When the reaction Si-O + H2O → Si-OH + H-O of one molecule with one Si-O bond in Zn2SiO4 (amorphous) (single typical site, bond length 1.62 Å, target Si coordination: 4 O, leaving O coordination: 1 Si and 2 Zn, angles to the bond at O: 120°, 141°) is calculated with r²SCAN+rVV10 (remark: barely checked against measurements; a learned potential made the glass; other bonds change too; probably about 0.2 eV too low, to judge by coupled cluster on molecules; the search is unsure in glasses with a metal; the highest of 2 saddles; the attacked bond doesn't fully break), the relative TS energy ΔE_TS (w.r.t. the gas-phase reactant and guest-free glass) is 0.66 eV.

We ran rev-vdW-DF2 on r²SCAN+rVV10 geometries on the reaction Si-H + H2O → Si-OH + H2 of one molecule with one Si-H bond in hydrogenated amorphous silicon carbonitride (SiCN:H) with 39% H (modelled as Si36N22C28H54) (at one 1.49 Å bond picked for a low transition state, with the attacked Si bonded to 1 H, 2 N and 1 C, and the leaving H to 1 Si) (remark: not checked against measurements; the glass is a bond-switching model) and found that its initial-state energy (molecule next to the bond) referenced to the free gas and the bare glass is -0.40 eV.

When wz-AlN with a cation-site In concentration of 16.7% ((0001) layer, +2% biaxial strain, one quasi-random Al40In8N48 structure, lowest polarization-inversion path found with no constraint on the path, 48 formula units) is calculated with DFT (PBEsol) (remark: not checked against measurements), the activation barrier for ferroelectric switching is 81.7 meV per formula unit.

When a slab model of the tetragonal Hf0.5Zr0.5O2 (110) surface (P42/nmc, free-standing, 3 cation layers) (pristine surface, alternating planes of hafnium and zirconium, indexed using lattice parameters 3.6, 3.6 and 5.2 Å) is calculated with HSE06 on r²SCAN+rVV10 geometries (remark: not checked against measurements; the film left that phase as it relaxed, and what it became depends on the search), the slab energy in excess of the bulk crystal divided by the total area of both surfaces is 1.194 J m⁻², the energy difference E − E_m (m: bulk monoclinic P21/c phase) is 776.5 meV per cation and the magnitude of the vacuum potential step across the slab is 0.01 eV.